DFT results

We ran DSH on Al2PAs [R3m, rhombohedral] ((10-10) in-plane biaxial strain of -2.4%, no out-of-plane cell relaxation) and found that its computed smallest direct gap is 2.967 eV.
When Hf2ZrCo3 [P4/mmm, tetragonal] is calculated with LDA (remark: doubtful), the lowest optical phonon at the zone centre (negative if imaginary) is 55.94 cm⁻¹.
When Al5Ga2P6As [R3m] is calculated with SevenNet-l3i5 (machine-learned potential), the lowest optical phonon at the zone centre (negative if imaginary) is 43.66 cm⁻¹.
When Al2B2P3As [P3m1, trigonal] is calculated with HSE06, the volume is 16 Å³ per atom.